Simulation summary

With r2SCAN, we obtain for FrLi₃S₂ [P-3m1] (-1% (10-10) biaxial strain) (remark: without LO-TO splitting) a maximum zone-center phonon frequency (no LO-TO splitting) of 668 1/cm.
With PBEsol, we obtain for SrP4 [P21/c] an arithmetic mean of the Voigt and Reuss shear moduli of 17.40 GPa, a polycrystalline Young's modulus (Hill) of 46.29 GPa, a ν_H of 0.330, a longitudinal acoustic velocity (polycrystalline average) of 4.918 km s⁻¹, a polycrystalline transverse sound velocity of 2.475 km s⁻¹ and a Debye characteristic temperature from elastic data of 283.6 K.
Calculations on HfCo₂Cu [P4/mmm] (at the lattice parameters of HfRh₂Cu) with PBEsol yield a calculated energy gap of 0.0 eV.
With HLE16, we obtain for CaHgCl₂ [R-3m] (shear strain of +3.38% between the [0001] and [11-20] directions) an average high-frequency dielectric constant of 2.589 and a polarization-averaged long-wavelength refractive index of 1.609.
With MACE-MPA-0 (machine-learned potential), we obtain for HfZrB4 [Immm] an E_form of -1.0 eV per atom.
Calculations on WPd₂Ag [P4/mmm] with EAM (force field) yield a minimum optical phonon frequency ω_min at the Γ point (imaginary modes negative) of 69.99 1/cm.
Calculations on Ag₂HgSnS₂TeSe [P1] with MACE-MPA-0 (machine-learned potential) yield a mean atomic volume of 29 Å³ per atom.
Calculations on cubic TiS2 [Fd-3m] with PBEsol (remark: without LO-TO splitting) yield a maximum zone-center phonon frequency (no LO-TO splitting) of 381 1/cm.
Calculations on Pd₂Ag₂Ga [Fmmm] with PBEsol yield a density of states N(E) averaged over approximately E_F ± 0.4 eV of 0.275 states/eV per atom and an ω_max(Γ) of the simulation cell of 230.2 1/cm.
With r2SCAN, we obtain for TaW [Cmmm] a bulk modulus B_0 of 257 GPa.
With r2SCAN, we obtain for VIr2Zn [P4/mmm] (-1% biaxial strain in the (001) plane) a lattice constant a of 2.797 angstrom, a c-axis length of 6.946 angstrom, a density of 15.30 g/cm^3, an average distance from each atom to its closest neighbor of 2.612 angstrom, a minimum first-shell coordination distance d_min of Ir of 2.591 angstrom and a first-shell Ir bond distance (max.) of 2.797 angstrom.
Calculations on BaCa₂Bi₂ [P-3m1] with r2SCAN yield a m_e* of 0.52 m_0.
Calculations on Sc₄AlC₂Sb [P-6m2] with PBEsol yield a bulk modulus B_0 of 98 GPa.
With r2SCAN, we obtain for Li₂HgGeS₂Te₂ [C2] a minimum optical phonon frequency ω_min at the Γ point (imaginary modes negative) of 39.84 1/cm, an average high-frequency dielectric constant of 7.166 and a polarization-averaged long-wavelength refractive index of 2.677.
With MN12-SX, we obtain for CsKBe2Br6 [Cm] (+0.75% biaxial strain in the (100) plane) a calculated energy gap of 4.7 eV.
Calculations on ScGaAl₂N₄ [Cmmm] (under uniaxial strain of +2.4% in the [100] direction) with r2SCAN yield a lattice constant a of 6.100 angstrom, a unit-cell parameter b of 8.314 angstrom, a c-axis length of 3.012 angstrom, a density of 4.883 g/cm^3, an average distance from each atom to its closest neighbor of 2.065 angstrom and a minimum first-shell coordination distance d_min of Ga of 2.023 angstrom.